Calculated properties

Crystal, System, Method, Remark, Mean optical permittivity
polar orthorhombic HfO₂ (space group 29) with a cation-site Ce fraction of 25%, "stress-free, one quasi-random Hf24Ce8O64 cell", HSE06, not checked against measurements, 4.71
tetragonal (P42/nmc) ZrO2 with Ge on 3.12% of the cation sites and uncompensated vacancies on 3.12% of the O sites, "stress-free, one quasi-random Zr31GeO62 cell", r2SCAN, not checked against measurements, 5.45
"Pca21-phase ZrO₂ in which Si fills adjacent cation planes normal to b in turn, on 6.25% of the cation sites", "stress-free, Zr30Si2O64 cell", LDA, not checked against measurements, 5.39
"Pca2₁ HfO₂ with 12.5% Yb on cation sites, compensated by vacancies on 3.12% of O sites", "stress-free, one quasi-random Hf28Yb4O62 cell", PBEsol, not checked against measurements, 4.98